DFT results

## a-InGaZnO (In:Ga:Zn = 1:3:2), O atom (neighbours Ga at 1.85 Å (which has 4 O), Ga at 1.86 Å (4 O), In at 2.30 Å (6 O); 2.38 Å from the defect) at an O vacancy (charge 0; the missing O was bonded to 1 In and 3 Ga; nearest metals Ga at 1.4 Å, Ga at 1.5 Å, Ga at 2.4 Å, In at 2.4 Å and Ga at 3.2 Å)
r2SCAN with a full core hole results
remark: such values missed their lab check; a learned potential made the glass
shift of the onset of the O K-edge absorption (relative to the same atom without the defect): -0.11 eV
shift of the centroid of the O K-edge absorption (relative to the same atom without the defect): -0.22 eV

## amorphous InGaZnO₄ quenched at 3 K/ps, O atom (neighbours Ga at 1.82 Å (which has 4 O), Ga at 1.89 Å (4 O), In at 2.24 Å (6 O); 1.53 Å from the defect) at an O vacancy (charge +2; the missing O was bonded to 2 Ga and 1 Zn; nearest metals Ga at 1.9 Å, Ga at 2.0 Å, Zn at 2.7 Å, Zn at 2.8 Å and Zn at 3.2 Å)
LAK with a full core hole on r2SCAN geometries results
remark: such values missed their lab check; a learned potential made the glass
shift of the onset of the O K-edge absorption (relative to the same atom without the defect): 1.13 eV
shift of the centroid of the O K-edge absorption (relative to the same atom without the defect): 0.20 eV

## a-InGaZnO (In:Ga:Zn = 5:1:3), O atom (neighbours Ga at 1.81 Å (which has 4 O), Zn at 1.92 Å (4 O), In at 2.11 Å (5 O); 2.8 Å from the defect) at an O vacancy (charge 0; the missing O was bonded to 2 In, 1 Ga and 1 Zn; nearest metals Ga at 1.8 Å, In at 2.1 Å, In at 2.1 Å, Zn at 2.5 Å and Ga at 3.5 Å)
r2SCAN with half a core hole results
remark: such values missed their lab check; a learned potential made the glass
shift of the onset of the O K-edge absorption (relative to the same atom without the defect): -0.87 eV
shift of the centroid of the O K-edge absorption (relative to the same atom without the defect): 0.07 eV

## a-In-Ga-O (cation ratio In:Ga = 3:1), O atom (neighbours Ga at 1.88 Å (which has 4 O), Ga at 1.94 Å (5 O), In at 2.12 Å (5 O); 2.93 Å from the defect) at an O vacancy (charge 0; the missing O was bonded to 3 In and 1 Ga; nearest metals Ga at 1.6 Å, In at 1.9 Å, In at 2.4 Å, In at 2.5 Å and In at 3.7 Å)
r2SCAN with half a core hole results
remark: such values missed their lab check; a learned potential made the glass
shift of the onset of the O K-edge absorption (relative to the same atom without the defect): -0.61 eV
shift of the centroid of the O K-edge absorption (relative to the same atom without the defect): -0.15 eV